Calculated properties

We ran rSCAN on MoSe3 (Cmcm) and found that its mean density of states in a window of roughly ±0.4 eV centred on E_F is 0.531 states/eV per atom.
When neutral Cu in an interstitial position in Pt4TiSe8Te2 (P3m1, No. 156) (45-atom cell) is calculated with r2SCAN, the mean density of states in a window of roughly ±0.4 eV centred on E_F is 0.326 states/eV per atom, the DOS spin polarization near E_F is 20.72 %, the cell spin magnetic moment is 1.073 Bohr magnetons and the maximum spin magnetic moment on a single atom is 0.374 Bohr magnetons.
We ran MS1 on the (0 1 0) facet of Zn3Mg2SSe4 (Cm, No. 8) (8.1 Å film) and found that its electron affinity χ is 3.29 eV.
When Hf on the Zr site in Zn4AuZr (P6/mmm, No. 191) (1 in 6) is calculated with PBEsol, the mean density of states in a window of roughly ±0.4 eV centred on E_F is 0.386 states/eV per atom.
We ran BEEF-vdW on Y on the La site (17-fold site) in Zn9Ru2La3 (C2/m, No. 12) (1 in 6) (remark: doubtful: it includes the strain energy of another functional's geometry) and found that its substitution energy is 0.05 eV.
We ran SevenNet-0 (machine-learned potential) on a neutral La-on-Cd antisite in CsLaCdTe3 (Cmcm) (36-atom cell, from the pure elements) and found that its formation enthalpy is -1.53 eV.
We ran PET-OMAD-S (machine-learned potential) on the (0 1 0) facet of MoTiHf2N2 (Amm2, No. 38) (7.5 Å film) and found that its E_surf is 2.37 J/m2.
We ran PBEsol on Zn2SrF6 (C2/m, No. 12) and found that its Θ_D (elastic) is 317.1 K.
We ran HSE06 on a (100) surface slab of AlBiO3 (about 8 Å thick (on the ordered crystal's own axes), with Sc for the outermost Bi) and found that its calculated band gap E_g is 3.83 eV.
We ran PBEsol on Fe on the Pt site in InZnPtBa (R3m, No. 160) (1 in 8) and found that its substitution energy is 2.58 eV.
When As on the Se site (site 3 of 3) in Sb2Se3 (P2_1/m, No. 11) (1 in 24) is calculated with rSCAN (remark: doubtful: it includes the strain energy of another functional's geometry), the substitution energy is 0.97 eV.
When the (1 0 0) facet of Ga2InAs2Sb (I-4m2, No. 119) (8.4 Å film) is calculated with r2SCAN, the calculated direct band gap is 0.878 eV.
We ran r2SCAN on Be on the Ni site in NiSi2 (Fm-3m, No. 225) (1 in 8) and found that its lattice parameter along the a axis is 5.397 Å, its average distance from the dopant site to its 8 nearest neighbors is 2.332 Å and its relative variation of the volume per atom is 0.460 %.
When a neutral Bi-on-Ag antisite in Cs4Ag2PBi (Amm2) (32-atom cell) is calculated with HISS, the calculated widest gap in the density of states around E_F is 1.071 eV and the calculated energy gap between occupied and unoccupied states is 1.071 eV.
When ZrSnS2Te2 (C2/m) is calculated with rev-vdW-DF2, the calculated band gap E_g is 0.00 eV.
We ran PET-OMat-S (machine-learned potential) on V2Fe3Al (P4/mmm) (remark: without LO-TO splitting) and found that its highest-frequency Γ mode without LO–TO splitting is 375 cm^-1.